Calculated properties

[DFT-r2SCAN] H diffusion along the bcc-Mo Σ13 (431)[-111] symmetrical tilt grain boundary (remark: this method missed its lab check): relative stability of substitutional H (energy above the lowest-energy H state there) = 1.47 eV, energy of interstitial H above the most favourable H configuration there = 0.00 eV